Computed values

## Sc8CAs3Te4 in R-3m
r2SCAN meta-GGA results
remark: metallic, and in good metals electrons carry most of the heat
Pugh's ratio B/G: 1.50
longitudinal sound velocity v_L: 5.49 km/s
transverse acoustic velocity: 3.26 km/s
average elastic wave velocity v_m: 3.61 km/s
Debye temp.: 384 K
minimum lattice thermal conductivity: 0.86 W m⁻¹ K⁻¹

## BaLaAgSe2S in Cmcm
r²SCAN+rVV10 shifted to the HSE06 gap results
refractive index at 589 nm for light polarized along a: 2.73
b-axis refractive index at 589 nm: 2.68
index of refraction along c at a wavelength of 589 nm: 2.68

## LiSc2Mg5 in I4/mmm
r2SCAN meta-GGA results
reflectance at 450 nm: 60 %
reflectance at 550 nm: 54 %
reflectance at 633 nm: 59 %
reflectance at 650 nm: 59 %

## MnFe3Sb2(PO4)6 in P1
r²SCAN+U results
energy above the hull (EAH): 57 meV per atom
calculated density: 3.64 g/cm^3
formation energy with SOC: -2.147 eV per atom

## YHfIr in Pnma, 193Ir Mössbauer parameters
r2SCAN meta-GGA results
isomer shift at Ir nuclei with respect to a metallic Ir absorber: 2.37 mm/s

## BaCu2Zn5 in Immm
r2SCAN meta-GGA results
real part of the dielectric function at 633 nm: -18
dielectric loss factor ε″ at 633 nm wavelength: 16

## Sr2NiIn2Sn4 in I4/mmm
r2SCAN meta-GGA results
ρλ product along the least favorable axis: 25.1 ×10⁻¹⁶ Ω m²

## Cs4Au2HBr in P2/m
r²SCAN+rVV10 results
V_zz(H): -0.007 ×10²¹ V/m²
η_Q(H): 0.18
H quadrupolar coupling constant C_Q (absolute value): 0.0005 MHz
max. NQR freq. (H): 0.0004 MHz
V_zz(Br): 0.70 ×10²¹ V/m²
η_Q(Br): 0.72